First-principles data

| compound | symmetry | method | remark | energy of mixing from Ge5SiC2 and Sn5SiC2 in the Pm structure [meV/atom] |
|---|---|---|---|---|
| monoclinic Sn4GeSiC2 | Pm | DFT-r2SCAN | doubtful: the cell and its end members may not have kept one structure | -26.03 |